Computed values

According to r²SCAN, CdMg5Te6 (C2) (+2% [010] uniaxial strain, lateral dimensions fixed) has an electron effective mass of 0.36 electron masses. At the SevenNet-0 (machine-learned potential) level, ordered Sc0.75In0.25N (C2/m) ((001) plane strained biaxially by +2%, remaining dimensions unchanged) shows an energy relative to the unstrained cell of 12.48 meV/atom and a mean in-plane stress, positive in tension of 8.153 GPa. According to LDA, ordered Mg0.5Zn0.5GeO3 (R3) (+2.4% uniaxial strain parallel to [11-20]) has a computed band gap of 2.78 eV. At the MACE-MPA-0 (machine-learned potential) level, Ba2InTaO6 (P4/mmm) shows a bulk modulus of 136 GPa. At the GFN1-xTB (tight binding) level, Cu (+1.6% [110] uniaxial strain, lateral dimensions fixed) shows an energy relative to the unstrained cell of 1.148 meV/atom and a uniaxial stress, positive in tension of 1.387 GPa. At the GGA-PBEsol level, rutile VO2 (P42/mnm) (+2% uniaxial strain along [001]) shows a lattice constant a of 4.528 Å, a lattice constant c of 2.872 Å, a density of 4.678 g/cm³, a mean distance to the nearest neighbour of 1.921 Å, a shortest distance from O to its first shell of neighbours of 1.921 Å and a longest distance from O to its first shell of neighbours of 1.924 Å. In the lab, unstrained VO2 (rutile type, P42/mnm) shows a = 4.551, c = 2.851 Å. In the lab, unstrained VO2 (tetragonal, P42/mnm) shows a density of 4.65 g/cm³ (theoretical density). At the GGA-PBE level, ordered W0.75Mo0.25O3 (Pmm2) (biaxially strained by -0.8% in the (001) plane) shows a lattice constant a of 5.305 Å, a lattice constant b of 10.62 Å, a lattice constant c of 4.060 Å, a density of 6.096 g/cm³, a mean distance to the nearest neighbour of 1.823 Å and a shortest distance from W to its first shell of neighbours of 1.759 Å. At the GGA-PBEsol level, WGeSi (Cm) shows a lattice constant a of 8.632 Å, a lattice constant b of 3.257 Å, a lattice constant c of 12.64 Å, a density of 11.13 g/cm³, a mean distance to the nearest neighbour of 2.620 Å and a β of the conventional cell of 107.1 °. According to r²SCAN, BiAlPAs (R3m) has a density of states within about 0.2 eV of the Fermi level of 0.258 states/eV per atom. At the GGA-PBE level, W2N (P-31m) (biaxially strained by +2% in the (0001) plane) shows a lattice constant a of 5.285 Å, a lattice constant c of 4.714 Å, a density of 16.68 g/cm³, a mean distance to the nearest neighbour of 2.093 Å, a shortest distance from W to its first shell of neighbours of 2.079 Å and a longest distance from W to its first shell of neighbours of 2.139 Å. As measured, unstrained W2N (cubic, Fm-3m) has a density of 17.8 g/cm³ (298 K). According to r²SCAN, NaBeSb (P6_3/mmc) (biaxially strained by -2.4% in the (0001) plane) (remark: without LO-TO splitting) has a highest zone-center phonon of 588 cm⁻¹. At the GGA-PBEsol level, ordered Ba3Sn0.5Si0.5O5 (I-42m) (remark: doubtful) shows a hole mass (harmonic mean over directions) of 1.175 m_e. At the r²SCAN level, Na3Mn2F7 (I4/mmm) shows a largest spin moment on one atom of 4.570 μB. At the PW91 level, KLaHf2O6 (P4/mmm) (under an applied pressure of 1.5 GPa) shows a computed smallest direct gap of 3.644 eV. According to GGA-PBE, Cd7Si (P4/mmm) has a lowest optical phonon at the zone centre (negative if imaginary) of 40.22 cm⁻¹. At the MS2 level, CuBiOCl2 (Cmcm) (remark: doubtful: the gap is so narrow that the bands may be inverted) shows a hole mass (harmonic mean over directions) of 2.258 m_e. At the GGA-PBEsol level, NaCl-type TlBr (+2.4% uniaxial strain parallel to [001]) (remark: without LO-TO splitting) shows a highest zone-center phonon of 60 cm⁻¹. In the lab, unstrained TlBr (Pm-3m) shows a zone-centre TO phonon of 43 cm⁻¹ (infrared reflectivity oscillator fit). According to PBE+D3(BJ), ordered AlSe0.5S0.5 (P-6m2) (biaxially strained by +0.8% in the (0001) plane) has a computed smallest direct gap of 2.190 eV. At the GGA-PBEsol level, CoAgSi2 (Pmn2_1) (under an applied pressure of 6 GPa) shows a density of states within about 0.2 eV of the Fermi level of 0.390 states/eV per atom. At the GGA-PBEsol level, TaInAs (C2) (remark: doubtful) shows a density of 10.93 g/cm³ and a lattice constant b of 10.01 Å. According to GGA-PBE, MgSnP2 (Ima2) has a formation energy of -0.02 eV per atom. At the GGA-PBEsol level, LaLuTa2O8 (C2) (biaxially strained by -1.2% in the (100) plane) shows a lattice constant a of 7.013 Å, a lattice constant b of 10.93 Å, a lattice constant c of 5.014 Å, a density of 8.929 g/cm³, a mean distance to the nearest neighbour of 1.975 Å and a shortest distance from O to its first shell of neighbours of 1.864 Å. According to GGA-PBE, InSb has a Vickers hardness (empirical estimate) of 2.972 GPa, a longitudinal speed of sound in a polycrystal of 3.449 km/s, a transverse speed of sound in a polycrystal of 1.924 km/s and an elastic Debye temperature of 191.5 K. In the lab, it shows a Knoop hardness of 2.2 GPa (sphalerite, 25 g load), a longitudinal speed of sound of 3.59 km/s (293 K), a transverse speed of sound of 1.91 km/s (293 K) and a Debye temperature of 202 K. At the AM05 level, B4As3Sb (Cm) (-1% biaxial strain in the (001) plane) shows a volume of 14.7 Å³ per atom. At the r²SCAN level, NaNiTiF6 (P321) shows a largest spin moment on one atom of 1.740 μB. According to LDA, Sn2MgO3 (Cmm2) has a volume of 16.5 Å³ per atom. At the SevenNet-0 (machine-learned potential) level, Pt2SSe3 (P-1) (remark: doubtful: it includes the strain energy of another functional's geometry) shows an energy relative to the Pm order of -1.238 meV/atom. According to TPSS, CdSO4 (I-4) (remark: doubtful) has a hole mass (harmonic mean over directions) of 4.451 m_e. At the GGA-PBEsol level, SnSi2Ge3 (P3m1) shows a lattice constant a of 4.058 Å, a lattice constant c of 9.947 Å, a density of 4.596 g/cm³, a mean distance to the nearest neighbour of 2.435 Å, a shortest distance from Ge to its first shell of neighbours of 2.400 Å and a longest distance from Ge to its first shell of neighbours of 2.638 Å. According to r²SCAN, AcH2 (Fm-3m) (-2.25% uniaxial strain along [111]) has a lowest optical phonon at the zone centre (negative if imaginary) of 788.0 cm⁻¹. According to PBE+U, Na2CoC2O6 (P-1) has a lattice constant a of 4.984 Å, a lattice constant b of 4.990 Å and a lattice constant c of 6.230 Å. According to GGA-PBE, Fe2CuNi5 (Pmmm) has a volume of 11.3 Å³ per atom.